First-principles data

Within DFT-PBEsol, MoPSb [Cmc21] (-0.8% biaxial strain in the (100) plane) is found to have a mean density of states in a window of roughly ±0.2 eV centred on E_F of 0.228 states/eV per atom, an E_strained − E_unstrained of 2.204 meV per atom and a mean in-plane stress (negative in compression) of -2.415 GPa. tetragonal Au3In4Sn [P4mm] was studied in DFT-PBEsol, where its heat of formation equals -0.10 eV atom⁻¹. orthorhombic Sr2IrPtGa4 [Amm2] was studied in DFT-r2SCAN, where its maximum distance from Ir to its first-shell neighbors equals 2.557 Å. orthorhombic Y4Sb3S [Pmm2] was studied in DFT-PBEsol, where its mean density of states in a window of roughly ±0.2 eV centred on E_F equals 0.358 states/eV per atom. trigonal Ag2Mn2TiSe6 [P-31m] was studied in DFT-HSE06, where its calculated bandgap energy equals 0.00 eV. cubic NaCaP [F-43m] was studied in DFT-PBEsol (remark: without LO-TO splitting), where its maximum zone-center phonon frequency (no LO-TO splitting) equals 234 cm⁻¹. Within DFT-PBEsol, orthorhombic Ti3InO [Cmcm] (at 6 GPa) is found to have a mean atomic volume of 14.0 Å^3/atom. triclinic C48H20Cl4 [P-1] (at 2 GPa) was studied in rVV10, where its wavenumber of the lowest-lying optical phonon at the Brillouin zone centre (negative if imaginary) equals 44.02 cm⁻¹.